DFT results

Compound & System & Functional & Remark & Gallium-71 quadrupolar coupling C_Q [MHz] \\
\hline
reduced-density amorphous InGaZnO4 (ρ = 4.75 g cm⁻³) & Ga atom (bonded to 4 O at 1.83 to 1.89 Å), pristine structure from quench run 8 & r2SCAN with semicore states & such values missed their lab check; a learned potential made the glass & -19.3 \\